An O atom (bonded to 3 Ga; 2.91 Å from the defect) at an O vacancy holding one H (charge -1; as H on metal; the missing O was bonded to 3 Ga; nearest metals Ga at 1.7 Å, Ga at 1.9 Å, Ga at 2.3 Å, Ga at 3.4 Å and Ga at 3.6 Å) in amorphous Ga2O3 (a-Ga2O3) was studied in r2SCAN (remark: such values missed their lab check; a learned potential made the glass; metals trap two of the electrons, and in HSE06 such forms are almost never as stable as charge +1), where its quadrupole coupling C_Q of ¹⁷O equals 5.43 MHz and its field-gradient asymmetry η equals 0.60.